First-principles data

1. orthorhombic Ge1 Si3 Ti2 (C2221), (131) surface: DFT-r2SCAN γ_surf 1.7 J m-2
2. hexagonal B1 Ir1 O3 (P63/m), (10-10) surface: DFT-r2SCAN γ_surf 1.1 J m-2
3. rhombohedral Li1 S2 Y1 (R-3m), (10-17) surface: DFT-r2SCAN γ_surf 0.5 J m-2
4. monoclinic Al1 Cs1 Fe1 H6 (C2/m), (100) surface, without spin polarization: r2SCAN+rVV10 γ_surf 0.2 J m-2
5. Be10O7N2 (P3m1), (11-20) surface: DFT-r2SCAN γ_surf 1.8 J m-2
6. rhombohedral Co1 Ga1 (R-3), (11-20) surface: DFT-r2SCAN γ_surf 1.7 J m-2
7. HfTaCo (P4/mbm), (111) surface, no spin: DFT-r2SCAN γ_surf 2.5 J m-2
8. orthorhombic B5 Nb5 Ni2 (Cmcm), (130) surface, without spin polarization: DFT-r2SCAN γ_surf 3.1 J m-2